monoclinic Gd2O3 (C2/m), Ta substituting for Gd (site 1 of 3), 1 in 12 | DFT (PBEsol) | lattice constant a 13.79 Å | lattice constant b 3.524 Å | cell length c 8.648 Å | average distance from the dopant site to its 7 nearest neighbors 2.187 Å | volumetric strain based on volume per atom -2.340 %
(1 0 0)-oriented FePt surface (C2/m, monoclinic), film thickness 13.0 Å | DFT (PBEsol) | γ$_{surf}$ 2.0 J/m²
(1 1 0)-oriented BaSn$_2$O$_3$ surface (C2/c, monoclinic), film thickness 5.0 Å | HSE06 hybrid DFT | theoretical direct gap E$_g$,dir 2.530 eV
ZrPd2Al5, (100) film, about 10 Å thick (on the ordered crystal's own axes) | r2SCAN meta-GGA | work function φ 4.5 eV
Ba$_2$MgPtO$_6$ (Fm$\bar{3}$m, cubic), neutral $\mathrm{V_{Ba}}$, 30-atom cell, chemical potentials of the pure elements | DFT (PBEsol) | formation energy 8.7 eV
Ba$_4$N$_2$HBr (R$\bar{3}$m, rhombohedral), neutral $\mathrm{V_{H}}$, 32-atom supercell | HSE06 hybrid DFT | mean outward NN displacement Δr around the defect 0.040 Å | max. displacement of host atoms 0.042 Å
Au$_3$SbBi$_2$, slab cut parallel to the (100) plane, t$_{film}$ ≈ 14 Å, surface ∥ parent {11-20}_hex | DFT (PBEsol) | lattice constant a 5.531 Å | lattice constant b 7.780 Å | nearest-neighbor distance averaged over all atoms 2.827 Å | height difference Δz between the highest and lowest atoms 11.35 Å
ScIr$_2$NiB (P4/mmm, tetragonal), neutral $\mathrm{V_{B}}$, 30-atom cell, chemical potentials of the pure elements | r2SCAN+rVV10 (remark: doubtful: it includes the strain energy of another functional's geometry) | formation energy 0.6 eV
HfRuCoAl (F$\bar{4}$3m, cubic), $\mathrm{Ga_{Al}}$, on 1 of 8 sublattice sites | MS-PBEl (remark: doubtful: it includes the strain energy of another functional's geometry) | energy of substitution 0.5 eV
(1 0 0)-oriented CuSbSe surface (Pmn2$_1$, orthorhombic), film thickness 5.7 Å | PET-MAD-S 1.6 (machine-learned potential) | γ$_{surf}$ 0.4 J/m²
(0 1 0)-oriented Ag$_2$Te$_3$ surface (Immm, orthorhombic), film thickness 8.7 Å | r2SCAN meta-GGA | nearest-neighbor distance averaged over all atoms 2.738 Å | film thickness t from the outermost nuclear positions 7.682 Å | shortest interatomic distance d$_{min}$ 2.672 Å
NiAgIn$_4$ (P4/mmm, tetragonal), neutral $\mathrm{In_{Ni}}$, 24-atom cell, chemical potentials of the pure elements | HSE06 hybrid DFT (remark: doubtful: it includes the strain energy of another functional's geometry) | formation energy 1.2 eV